crystal  space group  system  theory  result
Ba₈Sb₁₀O₂₇  R3  -  Meep, on r²SCAN with the gap of HSE06  wire-grid PER at 248 nm 16.1 dB; transmittance of the wire-grid polariser at a wavelength of 248 nm 57 %
Sr₂Cu₂ZnO₂S₂  I4/mmm  -  HSEsol  net spin moment 0.00 Bohr magnetons per atom
HfZrO  P21/c  -  r²SCAN with the coupling to phonons  linear specific heat coefficient at the r2SCAN level 2.42 mJ/(mol K²)
TiVO₄  C222₁  -  Meep, on r²SCAN+U with the gap of HSE06  wire-grid PER at 365 nm 3.6 dB; transmittance of the wire-grid polariser at a wavelength of 365 nm 89 %
Fe₅B₂  Cmmm  -  r2SCAN  formation enthalpy -0.19 eV per atom
Y₂InGe₂  P4/mbm  -  optB86b-vdW  calculated Eg 0.00 eV
CuAl₃As₂Se₂  P-4m2  -  HSE06  calculated minimum direct band gap 2.03 eV
Pd₃AgBi  P2₁/m  (10-3) slab  r²SCAN+rVV10  work function 4.66 eV
AgInTeSe  I2₁2₁2₁  -  r²SCAN+rVV10  average volume per atom 30.4 Å³ per atom
β-MoSi2  P6222  (0001) surface  r2SCAN  γ_surf 2.12 J/m²
ScCrO₃  Pnma  temperature: 300  HSE06  relative contribution of four-phonon processes to the scattering of heat-carrying modes at room temperature, from the Boltzmann transport equation with HSE06 14.8 %; mean free path above which phonons carry half of the heat at room temperature (Boltzmann transport, HSE06) 19.2 nm
Hf₂CuGa₃  Cm  -  derived from Eliashberg theory (on r²SCAN's linear response, with PBEsol's spin-orbit correction)  pair-breaking current density in the absence of defects 0.00 MA/cm²
MgHgSi2P4  I-4  -  AMSET without the carriers' screening of phonons (r²SCAN's bands fitted to HSE06's, with spin-orbit coupling)  hole mobility at 900 K (AMSET) 8 cm2/V·s; p-type PF_max (AMSET, 900 K) 28.6 μW/(cm K²); thermoelectric power from AMSET for 10¹⁹ holes/cm³ at 900 K 585 uV/K; peak p-type ZT at 900 K with an assumed lattice thermal conductivity 1.57; AMSET hole mobility along the second-best axis at 900 K 8 cm2/V·s; inverse hole lifetime due to polar phonons in the impurity-free crystal at 900 K 166.8 per ps
CuAlTe2  I-42d  -  an optimally tuned hybrid (PBE-based)  tuned short-range exact-exchange admixture 25.9 %; Wannier spread Ω of the orbital used for tuning 5.15 Å²
In₂SnBi₂  C2/m  -  r²SCAN+rVV10  theoretical density 8.74 g/cm^3; energy above the lowest-energy combination of other phases 124 meV per atom; cohesion energy 2.68 eV per atom; electronic density of states at the Fermi level N(EF) 0.42 per eV per atom
MgCN₂  R-3m  -  Boltzmann equation in r²SCAN+rVV10  proportion of κL due to wave-like phonon tunnelling at room temperature (Boltzmann equation, r2SCAN) 1.23 %; highest-to-lowest directional ratio of lattice thermal conductivity κl at room temperature obtained by solving the BTE with r2SCAN force constants 1.09; κ_lat along the lowest-conductivity axis (T = 300 K, BTE, r²SCAN) 25.35 W/m·K; average relative linewidth ⟨Γ/ω⟩ at room temperature from the r2SCAN phonon Boltzmann equation 1.12 %; r²SCAN+rVV10 κl,avg at room temperature 26.1 W/m·K